1. amorphous InGaZnO₄ quenched at 270 K/ps, O atom (neighbours Ga at 2.06 Å (which has 5 O), Zn at 2.12 Å (4 O), In at 2.22 Å (5 O), In at 2.41 Å (4 O), In at 2.55 Å (5 O); 5.05 Å from the defect) at an O vacancy holding one H (charge 0; as H on metal; the missing O was bonded to 1 In, 1 Ga and 1 Zn; nearest metals Zn at 1.4 Å, Ga at 2.0 Å, In at 3.0 Å, In at 3.2 Å and Ga at 3.3 Å): LAK on r2SCAN geometries (remark: not checked against measurements; a learned potential made the glass; it may ionize in a larger cell; this form is never the stable one in HSE06) isotropic ¹⁷O hyperfine coupling -91.0 MHz, principal ¹⁷O hyperfine value (smallest in size) -76.0 MHz, principal ¹⁷O hyperfine value (middle in size) -76.0 MHz, principal ¹⁷O hyperfine value (largest in size) -120 MHz